Task: estimate the rev-vdW-DF2 result for the band of the O-H stretch of hydrogen-bonded OH bonded to Hf and Si (one mode per cell) at the reacting site before the step O-HfI3* + NH3 → O-HfI2(NH2)* + HI (earlier: HfI4 binds at O-H and loses I as HI) on hydroxylated α-cristobalite SiO2(101) (single silanols, 4.9 OH/nm²) (1.6 nm² cell) (remark: such values missed their lab check in r2SCAN+rVV10).
Answer: harmonic wavenumber 3341 cm-1